DFT results

ordered Sn0.25Ge0.75O2 (No. 71), Al substitutional on Ge, 4f site at (0.25, 0.5, 0)
functional: r²SCAN with HSE06 band edges
remark: further charges may be stable
number of unpaired spins in charge state 0: 1
number of unpaired spins in charge state -1: 0.00

CdAg2SiSe2S2 (No. 5), N substitutional on Se
functional: r²SCAN with HSE06 band edges
remark: further charges may be stable
number of unpaired spins in charge state 0: 1
number of unpaired spins in charge state -1: 0.00